vdW-DF-cx run on GeSi2O6 (space group #5) finished: formation energy = -2.33 eV/atom
GGA-PBE run on Ti3Ni5P4 (space group Pm) finished: lattice constant a = 5.944 Å, lattice constant b = 3.575 Å, lattice constant c = 6.881 Å, β of the conventional cell = 90.50 °